r²SCAN+rVV10 gives a (1 0 1)-oriented surface of Ta$_5$SiSb$_2$ [#140] a γ$_{surf}$ of 1.76 J/m2.